r2SCAN run on gallium on the aluminum site near the interface of a-Al2O3 on a-InGaZnO4, 5.1 Å into the amorphous Al2O3 from interface 1, at a site bonded to 5 O (remark: one site in one model; shallow levels aren't counted) finished: stable charge state q for any EF in the a-InGaZnO4 gap = 0.00 e
HSE06 run on near-interface Sn_Ga in a-SiO2/a-InGaZnO4 (model 2), 2.5 Å into the amorphous InGaZnO4 from interface 1 (remark: one site in one model; shallow levels aren't counted; includes a wider rearrangement of the stack) finished: stable charge state q for any EF in the a-InGaZnO4 gap = 1 e
HSE06 run on O vacancy in the vicinity of the a-InGaZnO4/a-HfO2 interface, 3.1 Å into the amorphous HfO2 from interface 1, at a site bonded to 3 Hf (remark: one site in one model; shallow levels aren't counted; a nearby site is lower; a lower state of another sort isn't counted; a lower structure may be missing) finished: stable charge state q for any EF in the a-InGaZnO4 gap = 2 e